Computed values

HSE06 hybrid DFT run on Ga2CoTi6 in P-62m, #189 finished: bulk modulus = 138 GPa
SevenNet-0 (machine-learned potential) run on CaLaCo4P4 in P4/mmm finished: elastic constant C44 = 39.07 GPa, Poisson's ratio (Hill average) = 0.323, longitudinal speed of sound in a polycrystal = 4.802 km/s, transverse speed of sound in a polycrystal = 2.454 km/s, elastic Debye temperature = 331.1 K
DFT (PBEsol) run on Ba3NF3 in P21/m, Se substituting for N, 1 in 4 (remark: doubtful: the moment doesn't fit the electron count, so bands are partly filled on this k-mesh) finished: net spin moment of the cell = 0.704 μB, largest spin moment on one atom = 0.014 μB
DFT (PBEsol) run on PdCo4 in R-3m, #166 finished: density of states within about 0.2 eV of the Fermi level = 0.951 states/eV per atom, spin polarisation near the Fermi level = -65.34 %, shear modulus (Hill average) = 107.3 GPa, Young's modulus (Hill average) = 278.1 GPa, elastic constant C11 = 402.6 GPa, elastic constant C12 = 149.2 GPa
r2SCAN meta-GGA run on Ni2PtMo in I-4m2, #119 finished: density of states within about 0.2 eV of the Fermi level = 0.751 states/eV per atom, mean Fermi velocity = 3.190 10⁵ m/s
BEEF-vdW run on spinel GeCu2O4 in I41/amd, #141, substitutional phosphorus on the oxygen site, sublattice concentration 1/16 finished: theoretical gap between filled and empty levels = 0.000 eV
HISS+SOC run on ZnPSeS2 in C2/m finished: theoretical smallest direct gap = 3.639 eV
HSE03 run on TaRhNi4 in F-43m, neutral Ta-on-Ni antisite, 24-atom cell finished: density of states within about 0.4 eV of the Fermi level = 0.563 states/eV per atom
HSE06 hybrid DFT run on AlIn2PSb2 in P3m1, #156, neutral antimony vacancy (site 1 of 4), 48-atom supercell finished: theoretical gap between filled and empty levels = 0.000 eV, net spin moment of the cell = 0.997 μB, largest spin moment on one atom = 0.063 μB
DFT-LDA run on ScY3O6 in R-3, #148, substitutional bismuth on the yttrium site, sublattice concentration 1/12 finished: theoretical widest gap near the Fermi level = 3.819 eV, theoretical gap between filled and empty levels = 3.819 eV
optB88-vdW run on RhAuGa3 in C2/m, (110) surface, 4.4 Å film finished: density of states within about 0.2 eV of the Fermi level = 0.395 states/eV per atom
MACE-MPA-0 (machine-learned potential) run on Cu2NiAsS4 in I-42m finished: volume = 18.3 Å³ per atom